Task: estimate the rev-vdW-DF2//r2SCAN+rVV10 result for (cyclopentadienyl)tris(dimethylamido)hafnium adsorbed on a full inhibitor layer of aniline (bound by aniline → C6H6N* + ½ H2; 2.7 per nm²) on bare W(110) slab (lateral cell area: 1.48 nm²) (remark: not checked against measurements).
Answer: adsorption energy for molecular (undissociated) adsorption, negative if favorable -0.82 eV